double-layer WSSe with AbA BcB stacking order and Se-terminated outer surfaces (planes Se, W, S, S, W, Se), sites labeled bottom to top, uppercase for anions and lowercase for cations
functional: rev-vdW-DF2 with spin-orbit coupling
remark: not checked against measurements
splitting of the top two valence bands at K: 78 meV
mean electrostatic potential at the upper layer's atoms minus the lower's: -71.7 mV

an isolated pair of neutral Zn and Ge atoms, lowest electronic state found, positive if the Ge end is positive
functional: scalar-relativistic r²SCAN
dipole moment (0.6 Å apart): 0.99 D
dipole moment (0.7 Å apart): 0.55 D
dipole moment (0.8 Å apart): -0.24 D
dipole moment (0.9 Å apart): 0.18 D
dipole moment (1 Å apart): 0.01 D
dipole moment (1.1 Å apart): 0.40 D

the reaction CH2C(C)NC* → CH2CC* + CN* on Co/Si-terminated CoSi(100)
functional: RPBE//rev-vdW-DF2
remark: not checked against measurements
reaction energy (each species adsorbed separately): 0.27 eV

dissociation of adsorbed Ru(CH2C(CH)CH2)(CO)3 into adsorbed Ru(CO)3 and adsorbed CH2C(CH)CH2 on Ru(0001)
functional: r²SCAN+rVV10//rev-vdW-DF2
remark: the same calculation in rev-vdW-DF2 missed its lab check; a ligand is bound by another atom than usual; only an estimate, as no saddle converged
activation barrier from the adsorbed reactant: 0.59 eV

the gas-phase reaction GaFCl2 → GaCl2 + F
functional: a collision-limit estimate on PBE0-D3(BJ)
remark: not checked against measurements
log10 of an upper bound on the high-pressure rate constant in s⁻¹ (200 °C): -36.6
log10 of an upper bound on the high-pressure rate constant in s⁻¹ (300 °C): -27.3
log10 of an upper bound on the high-pressure rate constant in s⁻¹ (400 °C): -20.7

3C-SiC [F-43m], Hf on C's site, neutral, Hf relaxed off the site, like an interstitial beside a vacancy
functional: HSE06 (partly with r²SCAN force constants) + T-matrix and Boltzmann transport
remark: the same calculation in r2SCAN missed its lab check; may not be converged in the phonon mesh; rough, as it's largely extrapolated to long waves; from a small supercell, whose images affect the defect strongly
lattice thermal conductivity at 300 K (1e21 defects/cm³): 34.8 W/(m K)

N2O/Si(100) adsorption system, bare p(2×2) substrate with buckled dimers, coverage 0.85 per nm², reacted: split into N2 (unbound) and O (on Si), 1 N-O bond opened
functional: RPBE-D3//r²SCAN+rVV10
remark: the same calculation in r2SCAN+rVV10 missed its lab check; other products may be lower
reactive adsorption energy from the gas (negative if exothermic): -3.75 eV

gas-phase dissociation TiCp(OMe)⁺ → Ti(OMe)⁺ + Cp
functional: ωB97M-V//ωB97X-D3(BJ)
remark: not checked against measurements
dissociation energy at 0 K: 4.66 eV

gas-phase dissociative ionization e⁻ + SnMeCl2 → SnCl2⁺ + CH3 + 2 e⁻
functional: CCSD(T)//ωB97X-D3(BJ)
remark: not checked against measurements
thermochemical threshold energy at 0 K: 10.92 eV

In-P bond breaking by acid hydrolysis (H3O⁺, aqueous) in the In(OH)2(H2O)-PH2 cluster model of InP, with 3 extra water molecules treated explicitly, 1 mol L⁻¹ etchant, via hydrolysis
functional: ωB97M-V/C-PCM//B3LYP-D4
remark: this method missed its lab check; the metal has fewer neighbors than in many solids, so may react far more easily than its film; the metal may hold too few waters; ωB97M-V's barriers on metals are below measured ones
Gibbs energy barrier at 25 °C (largest rise from the reactants or any minimum reached first): 107.2 kJ/mol
log10 of the Eyring rate per bond in s⁻¹ (25 °C, 1 mol/L of etchant): -6.0

gaseous COBr, name: bromooxocarbon
functional: ωB97X-D3(BJ)
harmonic wavenumber (mode 1 of 3 in ascending order): 123 cm-1
harmonic wavenumber (mode 2 of 3 in ascending order): 427 cm-1
harmonic wavenumber (mode 3 of 3 in ascending order): 2072 cm-1

amorphous HfO2 with 6.7 OH per nm², reaction [C4H4N]* + Hf(NMe2)4 → NMe2* + [C4H4N]Hf(NMe2)3 (Hf(NMe2)4 = tetrakis(dimethylamido)hafnium) at a full inhibitor layer of pyrrole (bound by pyrrole + OH* → C4H4N* + H2O; 3.3 per nm²), less one molecule per cell,, 1.19 nm² cell, gas at 10 Pa
functional: transition-state theory on HSE06-D3(BJ)//r²SCAN+rVV10
remark: not checked against measurements; from a constrained structure, not a true saddle; one patch of a glass that a learned potential made; the products lie above the transition state; with estimated vibrations
log10 of the net rate per site in s⁻¹, ignoring competing reactions (150 °C): -4.8
log10 of the net rate per site in s⁻¹, ignoring competing reactions (250 °C): -4.9
log10 of the net rate per site in s⁻¹, ignoring competing reactions (350 °C): -5.3